{"formula": "amorphous Al₂O₃ film on amorphous SiO₂", "case": "Al atom (bonded to 4 O at 1.70 to 1.85 Å; 4.4 Å from the defect's centre; 1.2 Å into the amorphous Al2O3 from the interface) at interstitial H (charge +1; 0.4 Å into the amorphous Al2O3 from the interface) in a stack", "xc": "HSE06 ΔSCF", "remark": "atoms' shifts narrowly missed their lab check; one small model of the interface; the frozen core made Al's shifts 12% off in test molecules", "core-level Al 2p binding-energy shift (relative to the same atom without the defect) [eV]": 0.42}
{"formula": "Al2O3 on Al0.25Ga0.75N(0001)", "case": "Al atom (bonded to 2 O at 1.79 to 1.94 Å and 2 N at 1.87 to 1.89 Å; 2.0 Å from the defect's centre; 0.8 Å into the Al0.25Ga0.75N from the interface at the Ga face (0001) of Al0.25Ga0.75N) at an N vacancy (charge +3; 1.5 Å into the Al0.25Ga0.75N from the interface at the Ga face (0001) of Al0.25Ga0.75N) in a stack", "xc": "PBEsol ΔSCF on HSE06 geometries", "remark": "atoms' shifts narrowly missed their lab check; one small model of the interface; the glass has partly ordered; includes a wider rearrangement of the stack; atoms move off their sites; the frozen core made Al's shifts 12% off in test molecules; not converged with the cell's size", "core-level Al 2p binding-energy shift (relative to the mean line inside the Al0.25Ga0.75N without the defect) [eV]": 1.65, "initial-state part of the Al 2p shift (relative to the mean line inside the Al0.25Ga0.75N without the defect) [eV]": 1.40}